Simulation summary

S atom loss from gas-phase GeS₂⁻ to give GeS⁻ by ωB97M-V//ωB97X-D3(BJ) (remark: not checked against measurements) => E_diss at 0 K 4.01 eV
CO neutral loss (MnH(CO)₂⁻ → MnH(CO)⁻, gas phase) by ωB97M-V//ωB97X-D3(BJ) (remark: not checked against measurements; spin-contaminated) => E_diss at 0 K 1.09 eV
gas-phase dissociation of the weakly bound complex CH₂ClBr⁻ into CHClBr and H⁻ by ωB97M-V//ωB97X-D3(BJ) (remark: not checked against measurements) => E_diss at 0 K 4.23 eV
gas-phase dissociation BMeEt⁻ → BMe + C2H5⁻ by ωB97M-V//ωB97X-D3(BJ) (remark: not checked against measurements) => E_diss at 0 K 3.37 eV